Computed values

free sheet of graphene, one impact of a neutral 5 eV F atom, incident along the normal, aimed at a point 0.1 Å from the highest C atom, on a line that passes 0.10 Å from C at the top and 1.36 Å from C at the top, slab at 0 K, depths below the host's highest atom, negative above it by r2SCAN molecular dynamics (remark: one trajectory, not a mean) → depth of the projectile (at 1.1 fs) -2.96 Å, depth of the projectile (at 8.9 fs) -2.33 Å, depth of the projectile (at 16.7 fs) -1.70 Å, depth of the projectile (at 24.7 fs) -1.19 Å, depth of the projectile (at 32.6 fs) -1.29 Å, depth of the projectile (at 53 fs) -1.93 Å